Simulation summary

When the (110) face of MoWGe4 (space group Cmme) (8.1 Å film) is calculated with DFT-PBEsol, the avg. NN distance rNN is 2.533 Å, the film thickness t from the outermost nuclear positions is 7.493 Å and the minimum nearest-neighbour distance is 2.477 Å.
We ran vdW-DF on the (110) face of tetragonal GaAgS2 (8.2 Å film) (remark: doubtful: it includes the strain energy of another functional's geometry) and found that its surface energy is 0.44 J/m².
When MgCd3Zn2O6 (space group P3m1) is calculated with DFT-r2SCAN, the a is 3.407 Å and the unit cell dimension c is 16.81 Å.
We ran PBE+D3(BJ) on Zn2CdMgO4 (space group Pm) and found that its harmonic average of the effective mass of holes over crystal directions is 0.559 m_0 and its largest normal-mode wavenumber at the simulation cell's Brillouin-zone center is 551.3 cm^-1.
When the (110) surface of B2 MgSc (space group Pm-3m) (15.1 Å film) is calculated with DFT-PBEsol, the vacuum work function is 3.81 eV.
When SiGe (space group Iba2) is calculated with PET-OMAD-S (machine-learned potential), the ΔHf is 0.13 eV per atom.
When a neutral Sc-on-La antisite in LaScAl2O6 (space group Imm2) (40-atom cell) is calculated with DFT-r2SCAN, the mean radial shift ⟨Δr⟩ of the defect's first neighbours (negative if inward) is -0.207 Å and the largest displacement of a host atom is 0.347 Å.
When the (100) face of ZnPbPF (space group P4/nmm) (7.9 Å film) is calculated with HSE06@PBE, the EA is 3.29 eV.